{"formula": "ordered Si2.5Ge0.5C2", "sg": "P3m1", "case": "under 16 GPa", "xc": "PBEsol", "remark": "doubtful: the cell's symmetry or starting geometry may have kept it from a lower structure", "density of states within about 0.2 eV of the Fermi level [states/eV per atom]": 0.157}
{"formula": "V3PdCu3Mg", "sg": "P4mm", "case": "-2.4% biaxial strain parallel to (001)", "xc": "LDA", "remark": "doubtful: the average over energy may be far from the value at the Fermi level itself, and can even change the other way", "density of states within about 0.2 eV of the Fermi level [states/eV per atom]": 0.632}
{"formula": "TaSi4C5", "sg": "P3m1", "xc": "GFN1-xTB (tight binding)", "density of states within about 0.2 eV of the Fermi level [states/eV per atom]": 0.287}
{"formula": "Pd3Ru", "sg": "Pm-3m", "xc": "PW91", "remark": "doubtful", "density of states within about 0.2 eV of the Fermi level [states/eV per atom]": 1.601, "mean Fermi velocity [10⁵ m/s]": 2.992}
{"formula": "AlBP2", "sg": "P-3m1", "xc": "optB88-vdW", "density of states within about 0.2 eV of the Fermi level [states/eV per atom]": 0.320}
{"formula": "MoReS4", "case": "sheet", "xc": "PW91", "density of states within about 0.2 eV of the Fermi level [states/eV per atom]": 0.564}
{"formula": "V4P2O", "sg": "P-6m2", "xc": "LDA", "density of states within about 0.2 eV of the Fermi level [states/eV per atom]": 1.170}
{"formula": "Fe3Ni4", "sg": "C2/m", "case": "-3% biaxial strain in the (100) plane, other dimensions held", "xc": "WC", "density of states within about 0.2 eV of the Fermi level [states/eV per atom]": 0.913, "spin polarisation near the Fermi level [%]": -63.41, "largest spin moment on one atom [μB]": 2.635}